Computed values

GGA-PBEsol run on Pd2BaP4(100) (space group I4/mmm), t_film = 13.6 Å finished: surface energy σ = 0.66 J/m²
LDA run on CaRhIrSn2 (space group P4/nmm), (100) surface, 8.8 Å film (remark: doubtful: it includes the strain energy of another functional's geometry) finished: surface energy σ = 1.22 J/m²
DD-r2SCANH run on AlGaSc2N4 (space group Pm), neutral Sc monovacancy (V_{Sc}) (site 1 of 2), 32-atom simulation cell (remark: doubtful) finished: computed largest energy gap near the Fermi level = 1.812 eV
GGA-PBEsol run on TaFeRa2O6 (space group Fm-3m), neutral Fe monovacancy (V_{Fe}), 40-atom supercell, elemental reference states (remark: not the ground state) finished: defect formation enthalpy ΔHf = 5.68 eV
N12 run on Al3IrRu2Sc3 (space group P-62m) finished: electronic density of states near the Fermi level (within about 0.2 eV) = 0.754 states/eV per atom
r2SCAN+D3(BJ) run on Bi2SnBa2 (space group Immm) (remark: doubtful: it includes the strain energy of another functional's geometry) finished: formation energy per atom = -0.86 eV/atom
TASK run on Ag2CdSiS4 (space group Pmn21), Sb substituting for Cd, 1 in 4 finished: net spin magnetisation per cell = 1 Bohr magnetons, largest atomic spin magnetic moment = 0.362 Bohr magnetons
HISS run on HfTa2Se6 (space group C2/m) finished: computed energy gap = 0.00 eV
optB86b-vdW run on Mo6VTa9 (space group Cm), widely separated impurity pair finished: electronic density of states near the Fermi level (within about 0.4 eV) = 0.922 states/eV per atom
r2SCAN+rVV10 run on HfNi2Ge2 (space group I4/mmm) finished: electronic density of states near the Fermi level (within about 0.2 eV) = 0.530 states/eV per atom
MACE-MPA-0 (machine-learned potential) run on SnRuLi2O6(100) (space group Pnn2), t_film = 9.8 Å finished: surface energy σ = 0.53 J/m²
r²SCAN run on SnTi3C (space group C2/m), vanadium dopant on a Ti site (site 2 of 2), substitution level 1/18 finished: substitutional energy = 0.72 eV